| compound | case | method | remark | result |
|---|---|---|---|---|
| amorphous Al2SiO5 | reaction Al-O + HBr → Al-Br + H-O of one molecule with one Al-O bond, at one 2.09 Å bond picked for a low transition state, with the attacked Al bonded to 5 O, and the leaving O to 1 Si and 2 Al at angles of 92° and 132° to the bond | transition-state theory on r²SCAN+rVV10 | not checked against measurements; a learned potential made the glass; no tunnelling or back reaction | lg A at 25 °C (prefactor A in s⁻¹, incl. ZPVE contribution) 12.7; lg A at 400 °C (prefactor A in s⁻¹, incl. ZPVE contribution) 12.5; lg A at 900 °C (prefactor A in s⁻¹, incl. ZPVE contribution) 12.4 |
| LaAlO3 glass | reaction Al-O + H2S → Al-SH + H-O of one molecule with one Al-O bond, single site picked for low TS energy, d(Al–O) = 1.73 Å, attacked Al coordination 4 O, leaving O coordination 2 Al + 1 La, angles to the bond at that O = 114°, 138° | transition-state theory on r²SCAN+rVV10 | not checked against measurements; a learned potential made the glass; other bonds change too; the attacked bond doesn't fully break; no tunnelling or back reaction | lg A at 25 °C (prefactor A in s⁻¹, incl. ZPVE contribution) 13.1; lg A at 400 °C (prefactor A in s⁻¹, incl. ZPVE contribution) 13.0; lg A at 900 °C (prefactor A in s⁻¹, incl. ZPVE contribution) 13.0 |
| SiO2 (amorphous, ordinary density, from bond switching) | reaction Si-O + HCl → Si-Cl + H-O of one molecule with one Si-O bond, attack on Si bonded to 4 O, cleaving one typical 1.62 Å bond to O that bridges 2 Si at 156° | transition-state theory on r²SCAN+rVV10 | not checked against measurements; the glass is a bond-switching model; the attacked bond doesn't fully break; no tunnelling or back reaction | lg A at 25 °C (prefactor A in s⁻¹, incl. ZPVE contribution) 10.6; common logarithm of the rate constant in s⁻¹ at T = 400 °C, given a molecule neighboring the bond -4.7; lg r at 400 °C (reaction frequency r per bond in s⁻¹, gas uptake equilibrated at 1 bar) -8.3; lg A at 400 °C (prefactor A in s⁻¹, incl. ZPVE contribution) 11.2; common logarithm of the rate constant in s⁻¹ at T = 900 °C, given a molecule neighboring the bond 2.3; lg r at 900 °C (reaction frequency r per bond in s⁻¹, gas uptake equilibrated at 1 bar) -2.3 |
| La2O3 glass | reaction La-O + H2 → La-H + H-O of one molecule with one La-O bond, for one 2.31 Å La–O linkage taken as typical, its attacked La having 5 bonds to O and its outgoing O bridging 4 La at 98°, 103° and 124° to the linkage | transition-state theory on r²SCAN+rVV10 | not checked against measurements; a learned potential made the glass; other bonds change too; the attacked bond doesn't fully break; no tunnelling or back reaction | lg A at 25 °C (prefactor A in s⁻¹, incl. ZPVE contribution) 13.4; lg A at 400 °C (prefactor A in s⁻¹, incl. ZPVE contribution) 13.0; lg A at 900 °C (prefactor A in s⁻¹, incl. ZPVE contribution) 12.8 |
| Si22C22O33H66 model of organosilicate glass (SiCOH) with a methyl-to-silicon ratio of 1 | reaction Si-CH3 + CH3OH → Si-OCH3 + CH4 of one molecule with one Si-CH3 bond, attack at the Si of one SiO2C2 unit, 1.85 Å bond picked for low saddle-point energy, leaving C attached to 3 H and 1 Si at 111°, 111° and 112° to this bond | transition-state theory on r²SCAN+rVV10 | not checked against measurements; the glass is a bond-switching model; no tunnelling or back reaction | lg A at 900 °C (prefactor A in s⁻¹, incl. ZPVE contribution) 12.9 |
| silicon-rich hydrogenated amorphous silicon nitride (SiN:H) with 13% H (modelled as Si52N56H16) | reaction Si-Si + NH3 → Si-NH2 + H-Si of one molecule with one Si-Si bond, at one 2.37 Å bond picked as typical, with the attacked Si bonded to 2 N and 2 Si, and the leaving Si to 1 H, 2 N and 1 Si at angles of 100°, 114° and 119° to the bond | transition-state theory on r²SCAN+rVV10 | not checked against measurements; the glass is a bond-switching model; other bonds change too; the highest of 2 saddles; a higher saddle may lie on the way; no tunnelling or back reaction | lg A at 25 °C (prefactor A in s⁻¹, incl. ZPVE contribution) 12.2; common logarithm of the rate constant in s⁻¹ at T = 400 °C, given a molecule neighboring the bond -14.3; lg r at 400 °C (reaction frequency r per bond in s⁻¹, gas uptake equilibrated at 1 bar) -16.7; lg A at 400 °C (prefactor A in s⁻¹, incl. ZPVE contribution) 11.1; common logarithm of the rate constant in s⁻¹ at T = 900 °C, given a molecule neighboring the bond -3.9; lg r at 900 °C (reaction frequency r per bond in s⁻¹, gas uptake equilibrated at 1 bar) -7.7 |
| HfSiO4 glass | reaction Hf-O + CH3OH → Hf-OCH3 + H-O of one molecule with one Hf-O bond, cleavage of one 1.98 Å bond chosen for a low-lying transition state, between an attacked Hf bonded to 6 O and a leaving O bonded to 1 Si and 1 Hf with a bond angle of 142° | transition-state theory on r²SCAN+rVV10 | not checked against measurements; a learned potential made the glass; other bonds change too; the attacked bond doesn't fully break; a higher saddle may lie on the way; no tunnelling or back reaction | lg A at 25 °C (prefactor A in s⁻¹, incl. ZPVE contribution) 14.6; lg A at 400 °C (prefactor A in s⁻¹, incl. ZPVE contribution) 13.5; lg A at 900 °C (prefactor A in s⁻¹, incl. ZPVE contribution) 13.2 |
| As2Se3 glass | reaction As-As + HF → As-F + H-As of one molecule with one As-As bond, d(As–As) = 2.46 Å for a single typical bond, attacked As: 2 Se, 1 As, leaving As: 2 Se, 1 As, at 88/105° to the bond | transition-state theory on r²SCAN+rVV10 | not checked against measurements; a learned potential made the glass; the highest of 2 saddles; no tunnelling or back reaction | lg A at 25 °C (prefactor A in s⁻¹, incl. ZPVE contribution) 13.8; common logarithm of the rate constant in s⁻¹ at T = 400 °C, given a molecule neighboring the bond -1.8; lg r at 400 °C (reaction frequency r per bond in s⁻¹, gas uptake equilibrated at 1 bar) -5.0; lg A at 400 °C (prefactor A in s⁻¹, incl. ZPVE contribution) 12.8; common logarithm of the rate constant in s⁻¹ at T = 900 °C, given a molecule neighboring the bond 4.2; lg r at 900 °C (reaction frequency r per bond in s⁻¹, gas uptake equilibrated at 1 bar) -0.2 |
| amorphous Si40C44H60 (SiC:H, [H] = 42 at.%) | reaction Si-CH3 + CH3OH → Si-OCH3 + CH4 of one molecule with one Si-CH3 bond, attack at Si in 4-fold C coordination, breaking a typical 1.88 Å bond to C, which has 3 H and 1 Si nearest neighbors and bond angles of 106°, 108° and 120° with that bond | transition-state theory on r²SCAN+rVV10 | not checked against measurements; the glass is a bond-switching model; no tunnelling or back reaction | lg A at 25 °C (prefactor A in s⁻¹, incl. ZPVE contribution) 15.4; common logarithm of the rate constant in s⁻¹ at T = 400 °C, given a molecule neighboring the bond -0.3; lg r at 400 °C (reaction frequency r per bond in s⁻¹, gas uptake equilibrated at 1 bar) -13.3; lg A at 400 °C (prefactor A in s⁻¹, incl. ZPVE contribution) 14.2; common logarithm of the rate constant in s⁻¹ at T = 900 °C, given a molecule neighboring the bond 5.5; lg r at 900 °C (reaction frequency r per bond in s⁻¹, gas uptake equilibrated at 1 bar) -5.9 |
| GeSe glass | reaction Ge-Se + HF → Ge-F + H-Se of one molecule with one Ge-Se bond, single representative bond, d(Ge–Se) = 2.37 Å, ∠Ge–Se–Ge = 107°, attacked Ge bonded to 2 Se + 2 Ge, leaving Se to 2 Ge | transition-state theory on r²SCAN+rVV10 | not checked against measurements; a learned potential made the glass; other bonds change too; no tunnelling or back reaction | lg A at 900 °C (prefactor A in s⁻¹, incl. ZPVE contribution) 12.7 |
| GeSe2 glass | reaction Ge-Se + HF → Ge-F + H-Se of one molecule with one Ge-Se bond, attack on Ge bonded to 4 Se, cleaving one typical 2.41 Å bond to Se that bridges 2 Ge at 103° | transition-state theory on r²SCAN+rVV10 | not checked against measurements; a learned potential made the glass; rough, as the saddle's unstable mode wasn't resolved; a higher saddle may lie on the way; no tunnelling or back reaction | lg A at 25 °C (prefactor A in s⁻¹, incl. ZPVE contribution) 13.3; common logarithm of the rate constant in s⁻¹ at T = 400 °C, given a molecule neighboring the bond 3.4; lg A at 400 °C (prefactor A in s⁻¹, incl. ZPVE contribution) 12.7; common logarithm of the rate constant in s⁻¹ at T = 900 °C, given a molecule neighboring the bond 7.2; lg A at 900 °C (prefactor A in s⁻¹, incl. ZPVE contribution) 12.6 |
| GeS2 glass | reaction Ge-S + H2S → Ge-SH + H-S of one molecule with one Ge-S bond, local geometry of one site selected for a low transition state: Ge–S 2.14 Å, Ge–S–Ge 100°, 3 S nearest neighbours at the attacked Ge, 2 Ge at the leaving S | transition-state theory on r²SCAN+rVV10 | not checked against measurements; a learned potential made the glass; the attacked bond doesn't fully break; no tunnelling or back reaction | lg A at 900 °C (prefactor A in s⁻¹, incl. ZPVE contribution) 13.0 |